Computed values

crystal, case, functional, remark, result
clean monoclinic HfO2(-111) surface, "C atom (in C3H5O2; bonded to 2 O and C) of reacted EtCOOH (split into C3H5O2 (on Hf) and H (on O)), adsorbed at an areal density of 0.76/nm²", PBEsol ΔSCF on r2SCAN+rVV10 geometries, "not checked against measurements; other products may be lower; less sure, as electrons probably drifted into a level that the hole pulls down", core-level C 1s binding-energy shift (relative to C bonded to 2 O and C in gaseous EtCOOH) -1.21 eV
a-SiO2 (4.1 OH/nm²), "C atom (in a molecule with no bond to the surface; bonded to H, 2 C and Co; one of 5 alike) of intact adsorbed CoCp(CO)2, adsorbed at an areal density of 0.69/nm²", HSE06 ΔSCF on r2SCAN+rVV10 geometries, "not checked against measurements; one small patch, and a learned potential made the glass; the surface is metastable, as it has a lower form", "core-level C 1s binding-energy shift (relative to C bonded to H, 2 C and Co in gaseous CoCp(CO)2) -0.60 eV"
bare Ru(0001), "C atom (bonded to N and 3 C) of intact adsorbed Ta(NtBu)(NEt2)3, coverage 0.63 per nm²", r2SCAN ΔSCF on r2SCAN+rVV10 geometries, not checked against measurements, "core-level C 1s binding-energy shift (relative to C bonded to N and 3 C in gaseous Ta(NtBu)(NEt2)3, after adding the adsorbate-free surface's work function) 0.28 eV; initial-state part of the C 1s shift (relative to C bonded to N and 3 C in gaseous Ta(NtBu)(NEt2)3, after adding the adsorbate-free surface's work function) 2.16 eV; final-state (screening) part of the C 1s shift (relative to C bonded to N and 3 C in gaseous Ta(NtBu)(NEt2)3, after adding the adsorbate-free surface's work function) -1.88 eV"